We ran DFT-PBEsol on ordered Ta5Ge1.5Si1.5 in #42 ([100] axis strained uniaxially by +2.4%) and found that its N(E) within ~0.4 eV of EF is 0.384 states/eV per atom. We ran DFT-PBEsol on Pb3Si3CGe5 in #156 and found that its N(E) within ~0.4 eV of EF is 0.190 states/eV per atom. When cementite-type Co3C ([100] axis strained uniaxially by -2.4%) is calculated with DFT-PBEsol, the N(E) within ~0.4 eV of EF is 1.105 states/eV per atom, the near-EF spin polarization is -47.82 %, the largest atomic spin magnetic moment is 0.987 Bohr magnetons, the E(ε) − E(0) is 5.443 meV atom⁻¹ and the uniaxial stress (+ tensile, − compressive) is -8.350 GPa. We ran PBE+D3 on Si8C7Ge in #6 ([001] axis strained uniaxially by +2.25%) and found that its N(E) within ~0.4 eV of EF is 0.087 states/eV per atom. We ran SCAN on tetragonal Ta5Si3 and found that its N(E) within ~0.4 eV of EF is 0.348 states/eV per atom. We ran TPSS on ordered Ge0.5Si4.5C in #8 and found that its N(E) within ~0.4 eV of EF is 0.110 states/eV per atom. We ran DFT (LDA) on NbMo3S3Se2Te3 in Pm (remark: doubtful) and found that its N(E) within ~0.4 eV of EF is 0.296 states/eV per atom. When MnFePtCo in #99 is calculated with DFT-PBEsol (remark: doubtful), the N(E) within ~0.4 eV of EF is 0.961 states/eV per atom and the largest atomic spin magnetic moment is 3.162 Bohr magnetons. We ran PBE+D3(BJ) on NbMo2ReS8 in #156 and found that its N(E) within ~0.4 eV of EF is 0.392 states/eV per atom. We ran DFT (LDA) on La3Co2 in R-3 and found that its N(E) within ~0.4 eV of EF is 1.104 states/eV per atom. When RhAg4 in I4/m is calculated with DFT-PBEsol, the N(E) within ~0.4 eV of EF is 0.569 states/eV per atom. We ran DFT (r2SCAN) on HfV2TiSi8 in #8 (under biaxial strain of +0.5% in the (001) plane) and found that its N(E) within ~0.4 eV of EF is 0.422 states/eV per atom, its E(ε) − E(0) is 0.522 meV atom⁻¹ and its mean in-plane stress σ∥ (positive = tensile) is 1.165 GPa.